rhombohedral Bi2Se3 (R-3m), sheet, 2 layers / DFT-LDA / electron affinity: 5.25 eV
Sn3S2Se4 (Cm) / MACE-MPA-0+D3(BJ) (machine-learned potential) (remark: without LO-TO splitting) / highest zone-center phonon frequency: 291 cm-1
InGa2N3 (Cm), (010) surface, 15.0 Å film / HSE06@PBE / ionization energy: 6.02 eV
LaFeSi (P4/nmm) / DFT (PBEsol) / volume: 19.2 Å³/atom
MgZnSi2O6 (R3) / RPBE (remark: doubtful) / hole mass (harmonic mean over directions): 2.428 m_e
Cd4SSe2Te (P3m1), In substituting for Cd (next to 1 S and 3 Se), 1 in 16 / DFT (PBEsol) / lattice constant a: 4.353 Å / lattice constant c: 14.19 Å / mean distance from the doped site to its 4 nearest neighbours: 2.636 Å / change in volume per atom: 1.157 %
GaInSeTe (P3m1) / DFT-LDA (remark: without LO-TO splitting) / highest zone-center phonon frequency: 258 cm-1
Hf5Sr(1 1 0) surface (P2/m), 8.3 Å film / DFT (PBEsol) / surface energy: 1.25 J/m2
hexagonal GeO2(10-11) surface, 10.5 Å film / HSE06@PBE / ionization energy: 8.96 eV
Ga3In2P2Sb3 (Imm2) / DFT (PBEsol) / energy of mixing from In5P2Sb3 and Ga5P2Sb3 in the Imm2 structure: -6.216 meV/atom
PbZrHf2Ba4O12 (I4/mmm) / r2SCAN meta-GGA / hole mass (harmonic mean over directions): 1.836 m_e
Al2B3N5 (Imm2) / r2SCAN meta-GGA / calculated band gap: 3.63 eV
Zn5S2Te3 (R3m) / AM05 / mean electron effective mass: 0.12 m_e
Ag2ZnSiSe4 (I-4), (100) surface, 6.0 Å film / DFT (PBE) / electron affinity: 4.03 eV
1T-HfSe2 / DFT (PBE) / calculated widest gap near the Fermi level: 0.269 eV / calculated gap between filled and empty levels: 0.269 eV; vs measured: band gap 1.13 eV (CdI2 type, indirect, optical absorption)
NbTaLi2O6 (R3), neutral Ta vacancy (V_Ta), 40-atom cell / DFT (PBEsol) / mean outward shift of the defect site's first shell of neighbours: 0.300 Å / largest shift of a host atom: 0.627 Å